Computed values

orthorhombic Na4Ag2PSb [Amm2, #38], neutral antimony vacancy (V(Sb)), 32-atom simulation cell by HSE06 => calculated largest spacing between adjacent energy levels near the Fermi level 0.829 eV, calculated occupied-unoccupied gap 0.000 eV
hexagonal Mg2Ga [P63/mmc, #194] by r²SCAN => unit cell dimension a 3.148 Å, unit-cell parameter c 14.19 Å
tetragonal Ti8In(100) slab [I4/mmm, #139], thickness t = 13.3 Å by PBEsol => electronic density of states near the Fermi level (within about 0.2 eV) 1.539 states/eV per atom
GaAs (gallium arsenide), copper incorporated on the gallium sublattice (Cu(Ga)), 1/16 substitution by PBEsol (remark: doubtful: the moment doesn't fit the electron count, so bands are partly filled on this k-mesh) => cell spin magnetic moment 0.866 μ_B, largest local spin magnetic moment μ_spin 0.115 μ_B
triclinic Hf4TaSe10 [P-1, #2], niobium incorporated on the hafnium sublattice (Nb(Hf)) (site 1 of 2), 1/8 substitution by rVV10 => energy of substitution 1.7 eV
monoclinic FeCr2S4 (iron chromium sulfide) [C2/m, #12], (001)-oriented surface, thickness t = 10.2 Å by r²SCAN => surface energy γ 0.5 J m-2
alpha-CTa2 [P-3m1], (11-20) surface, 4.6 Å film by PBEsol => vacuum work function 3.7 eV
rock-salt cadmium oxide, neutral native oxygen interstitial (O(i)), O-rich case, periodic cell with 32 atoms by MACE-MPA-0 (machine-learned potential) => ΔEf 1.2 eV
Ta5NbAs3P3 [P3m1], B substituting for P (site 1 of 3), 1 in 9 by r²SCAN => unit cell dimension a 3.350 Å, unit-cell parameter c 20.30 Å, mean dopant-site bond length (CN = 6) 2.408 Å, change in average atomic volume -0.899 %
monoclinic TaSnPt2Se8 [Pm, #6] by optPBE-vdW => V/N 25 Å3/atom
tetragonal Nb2Ni(100) slab [I4/mcm, #140], thickness t = 12.3 Å by r2SCAN+rVV10 => calculated VBM–CBM gap 0.0 eV
β1-trinickel silicide, magnesium incorporated on the nickel sublattice (Mg(Ni)), 1/24 substitution by PET-OMat-S (machine-learned potential) => energy of substitution 0.7 eV
HfZr3Zn8 [P3m1] by r²SCAN => electronic density of states near the Fermi level (within about 0.4 eV) 0.916 states/eV per atom
FeIr4Rh3 [C2/m], (010) surface, 4.0 Å film by PBEsol+DMFT => largest paramagnetic-state d-shell local moment at long times 2.639 μ_B, largest instantaneous d-electron local moment 2.861 μ_B
cubic YB6 (yttrium hexaboride) [Pm-3m, #221], bismuth incorporated on the yttrium sublattice (Bi(Y)), 1/8 substitution by LDA (remark: doubtful: it includes the strain energy of another functional's geometry) => energy of substitution 6.6 eV
cubic Ti4Co7Ge6 [Im-3m, #229], manganese incorporated on the titanium sublattice (Mn(Ti)), 1/8 substitution by PBEsol => energy of substitution 1.7 eV